{"compound": "(110) ScAgZnAl surface", "space_group": "F-43m, No. 216", "system": "9.1 Å film", "method": "DFT-HSE06", "theoretical bandgap energy [eV]": 0.00}
{"compound": "AmI2 (americium(II) iodide)", "space_group": "P21/c, No. 14", "method": "DFT-PBEsol", "theoretical bandgap energy [eV]": 0.58}
{"compound": "(110) Cs2Zn2STe2 surface", "space_group": "C2/m, No. 12", "system": "8.2 Å film", "method": "HISS+SOC", "theoretical bandgap energy [eV]": 3.15}
{"compound": "TaAsO5", "system": "(100) thin film, about 10 Å thick (on the ordered crystal's own axes), with S for the outermost O", "method": "sX-LDA", "theoretical bandgap energy [eV]": 1.87}
{"compound": "(101) Ag4Al surface", "space_group": "I4/m, No. 87", "system": "10.2 Å film", "method": "TASK", "theoretical bandgap energy [eV]": 0.00}
{"compound": "Cu2GeSe3 (copper germanium selenide)", "space_group": "Cmc21, No. 36", "experimental value": "Cu2GeSe3 (Imm2): band gap = 0.8 eV (thermal gap)", "method": "DFT-HSE06", "theoretical bandgap energy [eV]": 0.79}
{"compound": "CrWB2", "space_group": "I41md, No. 109", "method": "BEEF-vdW", "theoretical bandgap energy [eV]": 0.00}
{"compound": "UO2F2", "space_group": "R-3m", "system": "sheet, 1 layer", "method": "TASK", "theoretical bandgap energy [eV]": 3.02}
{"compound": "Zr2VMo2Ir", "space_group": "Cmcm, No. 63", "method": "MS-B86bl", "theoretical bandgap energy [eV]": 0.00}
{"compound": "(111) Rb2ReI6 surface", "space_group": "Fm-3m, No. 225", "system": "6.5 Å film", "method": "r²SCAN+SOC", "remark": "not the ground state", "theoretical bandgap energy [eV]": 1.36}
{"compound": "ordered Ta0.5Nb0.5Au2", "space_group": "Cmmm, No. 65", "method": "HSE12s", "theoretical bandgap energy [eV]": 0.00}
{"compound": "Ta4PtNi", "system": "(101) thin film, about 8 Å thick, with Pd for the outermost Ni", "method": "DFT-r2SCAN", "theoretical bandgap energy [eV]": 0.00}
{"compound": "Ba3La2Y2O9", "space_group": "R3", "method": "DFT-HSE06", "theoretical bandgap energy [eV]": 4.62}
{"compound": "Fe6Co5Ni", "space_group": "P-3m1", "system": "(10-10) surface, 6.9 Å film", "method": "DFT-HSE06", "theoretical bandgap energy [eV]": 0.00}
{"compound": "CoCu3Al", "space_group": "I4mm", "system": "(110) surface, 7.5 Å film", "method": "DFT-r2SCAN", "theoretical bandgap energy [eV]": 0.00}
{"compound": "(001) CsTl2NbTe4 surface", "space_group": "I-42m, No. 121", "system": "9.0 Å film", "method": "DFT-HSE06", "theoretical bandgap energy [eV]": 2.48}
{"compound": "HfZr3SiN2", "space_group": "C2, No. 5", "method": "DFT (LDA)", "theoretical bandgap energy [eV]": 0.00}
{"compound": "Fe2PtPdSiGe", "space_group": "P4mm, No. 99", "method": "PBEsol+DMFT", "theoretical bandgap energy [eV]": 0.00}
{"compound": "ordered Cs0.8K0.2H", "system": "(11-20) thin film, about 9 Å thick (on the ordered crystal's own axes)", "method": "PBEsol+D3(BJ)", "remark": "doubtful", "theoretical bandgap energy [eV]": 2.44}
{"compound": "(110) ScPtPdIn surface", "space_group": "F-43m, No. 216", "system": "4.6 Å film", "method": "DFT-r2SCAN", "theoretical bandgap energy [eV]": 0.00}
{"compound": "Sc2Pt10SiGe", "space_group": "I4/mmm, No. 139", "method": "DFT-HSE06", "theoretical bandgap energy [eV]": 0.00}
{"compound": "Tl4ZrTe4", "space_group": "C2/m", "method": "HISS+SOC", "theoretical bandgap energy [eV]": 0.95}
{"compound": "(001) Ni3Si4 surface", "space_group": "C2/m, No. 12", "system": "9.0 Å film", "method": "HISS", "theoretical bandgap energy [eV]": 0.00}
{"compound": "TaPtSe3Te", "space_group": "Cm, No. 8", "system": "nanosheet, 2 layers", "method": "HSE06+D3(BJ)", "theoretical bandgap energy [eV]": 0.00}